Within rev-vdW-DF2, CH3OH on Ru(0001) with preadsorbed ethylbenzene (1.3 molecules/nm²) (1.59 nm² cell, PhEt: ethylbenzene) is found to have a Bader net charge Q_ads of -0.02 e, an adsorbate-induced work function change of -0.27 eV and a wavenumber of the stiffest harmonic adsorbate mode of 3441 cm⁻¹.
Within rev-vdW-DF2, cyclo-C(CH2CH3)CH2CH2CH2CHCH_ads at the Mo(111) surface is found to have a Bader net charge Q_ads of -0.84 e, a change in work function due to adsorption of one adsorbate per 1.2 nm² of -0.76 eV and a wavenumber of the stiffest harmonic adsorbate mode of 3005 cm⁻¹.
ZnMe2 adsorbed on bare α-Al2O3(0001) (molecular adsorption, coverage 0.73 nm⁻²) was studied in r2SCAN+rVV10 (remark: at best metastable, as a reacted form is lower in r2SCAN+rVV10), where its sum of the net atomic Bader charges over the adsorbate equals 0.04 e and its adsorption-induced vacuum level shift equals -0.78 eV.
InMe3 adsorbed on bare NiSi(010), in the setting Pnma, whose b is the shortest axis (molecular adsorption, coverage 0.89 nm⁻²) was studied in r2SCAN+rVV10 (remark: partly dissociated, with a bond stretched by over 18%; the thin slab distorts; the surface is metastable, as it has a lower form; at best metastable, as a reacted form is lower in r2SCAN+rVV10), where its sum of the net atomic Bader charges over the adsorbate equals -0.02 e and its work function shift upon adsorption equals -0.30 eV.
the cyclic fragment cyclo[CCHCHCHCH] adsorbed on the θ-CuAl2(001) surface with Al termination was studied in rev-vdW-DF2, where its Bader net charge Q_ads equals -1.57 e, its change in work function due to adsorption of one adsorbate per 1.46 nm² equals -0.12 eV and its wavenumber of the stiffest harmonic adsorbate mode equals 3131 cm⁻¹.
cyclo[CCHCHCHCHCH]/RuAl(100) adsorption system (Al-terminated surface) was studied in rev-vdW-DF2, where its Bader net charge Q_ads equals -0.85 e, its change in work function due to adsorption of one adsorbate per 1.07 nm² equals 0.36 eV and its wavenumber of the stiffest harmonic adsorbate mode equals 3091 cm⁻¹.
C2H5OH(ads) on clean Pt(111) (molecular adsorption, coverage 0.94 nm⁻²) was studied in r2SCAN+rVV10, where its sum of the net atomic Bader charges over the adsorbate equals 0.11 e and its work function shift upon adsorption equals -0.91 eV.
SiBrCl2 adsorbed on Si-terminated C54-TiSi2(111) was studied in rev-vdW-DF2, where its Bader net charge Q_ads equals -0.53 e, its change in work function due to adsorption of one adsorbate per 1.36 nm² equals 0.59 eV and its wavenumber of the stiffest harmonic adsorbate mode equals 465 cm⁻¹.
Within r2SCAN+rVV10, Me2O adsorbed on bare Cu(111) (coverage 1.14 per nm², intact) is found to have a sum of the net atomic Bader charges over the adsorbate of -0.01 e and a work function shift upon adsorption of -1.01 eV.
atomic hydrogen adsorbed on iridium (111) with CH2CHCH2 preadsorbed at 2.9 per nm² (1.03 nm² of surface per periodic cell) was studied in rev-vdW-DF2, where its Bader net charge Q_ads equals -0.12 e, its adsorbate-induced work function change equals 0.04 eV and its wavenumber of the stiffest harmonic adsorbate mode equals 2084 cm⁻¹.
Within r2SCAN+rVV10, W(CO)6(ads) on β-Si3N4(0001), surface termination 6.0 NH2/nm² + 6.0 NH/nm² (molecular adsorption, coverage 0.67 nm⁻²) (remark: at best metastable, as a reacted form is lower in r2SCAN+rVV10) is found to have a sum of the net atomic Bader charges over the adsorbate of -0.03 e and an adsorption-induced vacuum level shift of 0.10 eV.
adsorbed Mo(NH2)Cl on β-phase Mo2N(001) with a mixed Mo–N termination was studied in rev-vdW-DF2 (remark: the program warned about an electronic state), where its Bader net charge Q_ads equals -0.51 e, its change in work function due to adsorption of one adsorbate per 1.08 nm² equals -0.27 eV and its wavenumber of the stiffest harmonic adsorbate mode equals 3404 cm⁻¹.
Within rev-vdW-DF2, SiH2Cl adsorbed on Si-terminated ZrSi2(021) (axes c < a < b) is found to have a Bader net charge Q_ads of -0.28 e, a change in work function due to adsorption of one adsorbate per 0.92 nm² of -0.04 eV and a wavenumber of the stiffest harmonic adsorbate mode of 2167 cm⁻¹.
Within rev-vdW-DF2, SiH3N(CH3)2 adsorbed on Si-terminated IrSi(011) (axes b < a < c) precovered with 3.8 PF3 per nm² (1.57 nm² cell) is found to have a Bader net charge Q_ads of 0.08 e, an adsorbate-induced work function change of -0.58 eV and a wavenumber of the stiffest harmonic adsorbate mode of 3093 cm⁻¹.
Within r2SCAN+rVV10, Si(100)-(2×1) with one H on each dimer atom and adsorbed SiCl2 (molecular adsorption, coverage 0.85 nm⁻²) (remark: at best metastable, as a reacted form is lower in r2SCAN+rVV10) is found to have a sum of the net atomic Bader charges over the adsorbate of -0.09 e and an adsorption-induced vacuum level shift of 0.39 eV.
H2 adsorbed on freestanding monolayer h-BN (molecular adsorption, coverage 0.74 nm⁻²) was studied in r2SCAN+rVV10, where its sum of the net atomic Bader charges over the adsorbate equals 0.00 e and its adsorption-induced vacuum level shift equals 0.00 eV.
Within rev-vdW-DF2, the SiH3SiH2 adsorbate on the Si termination of CoSi2(111) with an existing SiCl adlayer (5.4 SiCl nm⁻²) (1.12 nm² of surface per periodic cell) is found to have a Bader net charge Q_ads of 0.05 e, an adsorbate-induced work function change of -0.01 eV and a wavenumber of the stiffest harmonic adsorbate mode of 2154 cm⁻¹.
Within r2SCAN+rVV10, acetylacetone (enol) adsorbed on amorphous SiO2 with 4.1 Si-CH3 per nm² (molecular adsorption, coverage 0.69 nm⁻²) (remark: one small patch, and a learned potential made the glass; at best metastable, as a reacted form is lower in r2SCAN+rVV10) is found to have a sum of the net atomic Bader charges over the adsorbate of 0.01 e and an adsorption-induced vacuum level shift of -0.27 eV.
SiMe2(NMe2)2 adsorbed on bare Ni(111) (molecular adsorption, coverage 1.20 nm⁻²) was studied in r2SCAN+rVV10, where its sum of the net atomic Bader charges over the adsorbate equals 0.02 e, its work function shift upon adsorption equals -2.14 eV and its absolute Hirshfeld spin moment of the adsorbate equals 0.04 μ_B.
Within rev-vdW-DF2, Rh(acac) adsorbed on Rh(111) (acac: acetylacetonate) is found to have a Bader net charge Q_ads of 0.08 e, a change in work function due to adsorption of one adsorbate per 1.01 nm² of -1.05 eV and a wavenumber of the stiffest harmonic adsorbate mode of 3044 cm⁻¹.
Within rev-vdW-DF2, the Ti(HBr)(NH2) adsorbate on the N/Ti-terminated TiN(100) facet (remark: some starts fell apart, so it may be short-lived) is found to have a Bader net charge Q_ads of 0.05 e, a change in work function due to adsorption of one adsorbate per 1.07 nm² of 0.34 eV and a wavenumber of the stiffest harmonic adsorbate mode of 3436 cm⁻¹.
the Al(C2H5)2 adsorbate on the Al/Ir-terminated IrAl(110) facet was studied in rev-vdW-DF2, where its Bader net charge Q_ads equals 0.94 e, its change in work function due to adsorption of one adsorbate per 1.02 nm² equals -0.73 eV and its wavenumber of the stiffest harmonic adsorbate mode equals 2998 cm⁻¹.
SiI2N(C(CH3)(NCH3))(CH3) adsorbed on a silicon-terminated NiSi2(111) slab was studied in rev-vdW-DF2, where its Bader net charge Q_ads equals -0.41 e, its change in work function due to adsorption of one adsorbate per 1.15 nm² equals -0.67 eV and its wavenumber of the stiffest harmonic adsorbate mode equals 3066 cm⁻¹.
Within r2SCAN+rVV10, MoCl5 on the bare RuO2(110) surface (molecular adsorption, coverage 0.85 nm⁻²) (remark: the slab's magnetism is unchecked; the slab's magnetism is probably much exaggerated; at best metastable, as a reacted form is lower in r2SCAN+rVV10) is found to have a sum of the net atomic Bader charges over the adsorbate of -0.37 e, a work function shift upon adsorption of 0.56 eV and an absolute Hirshfeld spin moment of the adsorbate of 1.75 μ_B.